{"formula": "Ca5Bi3", "sg": "P6_3/mcm", "case": "As(Bi) center, substituted fraction x = 1/12", "xc": "r2SCAN+SOC", "remark": "doubtful: it includes the strain energy of another functional's geometry", "substitution energy [eV]": -0.58}
{"formula": "ordered Hg0.5Zn0.5Te", "sg": "Pna2_1", "case": "(100) facet, t_film = 7.7 Å", "xc": "vdW-DF-C09", "ionization potential [eV]": 5.23}
{"formula": "Te2Se", "sg": "R3m", "case": "2D slab, 2L", "xc": "vdW-DF-C09", "remark": "doubtful", "electron affinity [eV]": 5.47}
{"formula": "rutile vanadium dioxide", "sg": "P4_2/mnm", "case": "Rh(V) center, substituted fraction x = 1/8", "xc": "hybrid DFT (HSE06)", "density of states within about 0.4 eV of the Fermi level [states/eV per atom]": 0.072, "spin polarisation near the Fermi level [%]": 98.84, "net spin moment of the cell [μB]": 6, "largest spin moment on one atom [μB]": 1.129}
{"formula": "MoInO4", "sg": "Cmmm", "case": "(010) facet, t_film = 10.2 Å", "xc": "DFT (r2SCAN)", "calculated band gap [eV]": 0.00}
{"formula": "ScHf3C2S2", "sg": "P3m1", "case": "(11-20) facet, t_film = 8.4 Å", "xc": "HSEsol", "density of states within about 0.2 eV of the Fermi level [states/eV per atom]": 0.311}
{"formula": "ordered Zr0.5Ti0.5VSi4", "sg": "P1", "case": "neutral Va(V) center (10-fold site), supercell size: 36 atoms, reference: pure elements", "xc": "r2SCAN+rVV10", "remark": "doubtful: it includes the strain energy of another functional's geometry", "defect formation energy [eV]": 1.55}
{"formula": "Ti2Mn3Si", "sg": "P6_3/mmc", "xc": "PET-OMat-S (machine-learned potential)", "lowest optical phonon at the zone centre (negative if imaginary) [cm⁻¹]": 143.0}